Simulation summary

1. Mo5WRu4 (space group P4/mmm): r2SCAN+SOC energy of formation 0.25 eV per atom
2. Li2NbVTe4 (space group P-6m2): HSE (remark: doubtful: it includes the strain energy of another functional's geometry) energy of formation -0.70 eV per atom
3. Hf3TaSe8 (space group R-3m): BEEF-vdW (remark: doubtful: it includes the strain energy of another functional's geometry) energy of formation -1.14 eV per atom
4. Au4Cu3Zn (space group I4/mmm): MACE-MPA-0 (machine-learned potential) energy of formation -0.10 eV per atom
5. Sr2LaInTe4 (space group P2/m): PET-OMat-S (machine-learned potential) energy of formation -1.38 eV per atom
6. HfZrPtS6 (space group Cm): r2SCAN+rVV10 energy of formation -1.37 eV per atom
7. YCuCoP2 (space group I-4m2): GGA-PBEsol energy of formation -0.91 eV per atom
8. Pd2Cu13 (space group P-1): GGA-PBEsol energy of formation -0.04 eV per atom
9. Cr2MoCu12 (space group I4/m): LDA (remark: doubtful: it includes the strain energy of another functional's geometry) energy of formation 0.25 eV per atom
10. RhNi2Pt2 (space group C2/m): r²SCAN energy of formation -0.07 eV per atom
11. KCeRu2O6 (space group P4/mmm): SevenNet-l3i5 (machine-learned potential) energy of formation -1.68 eV per atom
12. Fe2CrMn (space group Fm-3m): MACE-MPA-0 (machine-learned potential) energy of formation 0.07 eV per atom
13. VOCl2 (space group C2/m): rev-vdW-DF2 (remark: doubtful: it relaxed to a cell whose proportions differ from the given one's by over 8%) energy of formation -1.78 eV per atom [experimental value: VOCl2 (Immm): formation enthalpy -165 kcal/mol (298 K)]
14. Ti2MnF9 (space group P-3m1): LDA energy of formation -3.30 eV per atom
15. RhCuF6 (space group Cm): r2SCAN+rVV10 energy of formation -1.71 eV per atom
16. LaZn2In (space group Cmcm): OFR2 (remark: doubtful: it includes the strain energy of another functional's geometry) energy of formation -0.47 eV per atom